DFT results

Q: What does DFT-r2SCAN give for interstitial Be in Cu8Si (I4/mmm) (remark: with the framework broken)?
A: The Be binding energy (one added atom) is -1.67 eV.

Task: estimate the DFT-r2SCAN result for the (101) surface plane of tetragonal ScNi2Ge3 (I4/mmm, no. 139) (no spin) (remark: perhaps lowered by a distortion).
Answer: surface energy γ 1.31 J/m^2

Task: estimate the r2SCANh result for monoclinic CsBiMgSe3 (P21/m, no. 11).
Answer: E_f -1.11 eV/atom

Task: estimate the DFT-HSE06 result for monoclinic Zn3W2O9 (P21/m, no. 11).
Answer: calculated smallest valence-to-conduction band separation at the same k-point 5.37 eV, density ρ 5.53 g cm⁻³ and E_hull (compound itself excluded from the hull) 21 meV per atom

Q: What does DFT-HSE06 give for beta-As2Te3?
A: The calculated smallest valence-to-conduction band separation at the same k-point is 0.56 eV and the bandgap calculated with spin–orbit coupling (SOC) is 0.40 eV.
Measurements on As2Te3 (amorphous) find an optical gap of 0.83 eV (298 K, from (αħω)^1/2 extrapolation). Measurements on As2Te3 (monoclinic, C2/m) find a band gap of 1.0 eV (0 K).

Task: estimate the r2SCAN+rVV10 result for interstitial Cl (Cl_{i}) in rhombohedral ordered MgTe0.5Se0.5 (R3m, no. 160).
Answer: relaxation volume Ω_rel of an interstitial chlorine atom 16.7 Å^3 and Δμ_tot of the cell upon incorporation of a single Cl atom 0.00 Bohr magnetons

Q: What does DFT-r2SCAN give for MnTi3V8O28 (R-3)?
A: The density ρ is 2.84 g cm⁻³, the E_hull (compound itself excluded from the hull) is 8 meV per atom and the cohesive energy is 5.99 eV/atom.

Task: estimate the r2SCANh result for zinc blende AlAs (F-43m, no. 216) (elements: metals).
Answer: formation energy E_f of the most favorable swap defect between two different elements 4.80 eV

Task: estimate the DFT-r2SCAN result for the (101) surface plane of orthorhombic La2ZrO5 (Pnma, no. 62).
Answer: surface energy γ 0.96 J/m^2

Q: What does DFT-r2SCAN give for orthorhombic Mn2Pt5Ge (Cmmm, no. 65)?
A: The maximum local magnetic moment is 4.14 Bohr magnetons, the saturation magnetization is 0.00 T, the abs((N_↑ − N_↓)/(N_↑ + N_↓)) at E_F is 0.00 % and the ferromagnetic stabilization energy relative to the lowest competing magnetic order is -34 meV per magnetic atom.

Q: What does r2SCAN+rVV10 give for tetragonal Pu2Ni2Sn (P4/mbm, no. 127)?
A: The magnetic moment per atom is 0.00 μ_B/atom.

Task: estimate the DFT-r2SCAN result for rhombohedral Ca3Al2O6 (R-3, no. 148).
Answer: E_f -3.22 eV/atom
Measurements on Ca3Al2O6 (Pa-3) find a formation enthalpy of -857.5 kcal/mol (298 K).

Q: What does BEEF-vdW against the same structure relaxed again give for VTe2 (C2/m) (compare: structure) (remark: relaxed again to a c axis 7% longer than its try's)?
A: The energy above the lower-energy structure in the trial report (BEEF-vdW) is -1 meV per atom.

Q: What does DFT-r2SCAN give for hexagonal Ti3GaC2 (P63/mmc, no. 194)?
A: The E_f is -0.93 eV/atom.

Q: What does DFT-r2SCAN give for monoclinic TiTaC (C2/m, no. 12)?
A: The V/N is 13.4 A^3/atom.

Q: What does r2SCANh give for triclinic BiGa7Nb8O32 (P1, no. 1) (no spin)?
A: The calculated energy gap is 3.95 eV.